Calculated properties

PBEsol run on LuTiN₂ (P4/mmm, #123), substitutional carbon on the nitrogen site (CN) (next to 2 Lu and 4 Ti), 1-in-16 replacement finished: length of lattice vector a = 3.167 angstrom, c = 4.457 angstrom, average distance from the dopant site to its 6 nearest neighbors = 2.210 angstrom, relative variation of the volume per atom = 0.510 %
PBE run on Ag2InGaO4 (P-6m2), N substituting for O (site 2 of 4), 4.17% N finished: length of lattice vector a = 3.188 angstrom, c = 25.26 angstrom, average distance from the dopant site to its 4 nearest neighbors = 2.035 angstrom, relative variation of the volume per atom = 0.056 %